TASK gives a film with its surfaces parallel to the (100) planes of Rb2AuCuTe2 (ca. 8 Å thick, in the ordered crystal's own setting) a fraction of incident light absorbed by the unsupported film at 193 nm of 8.227 %.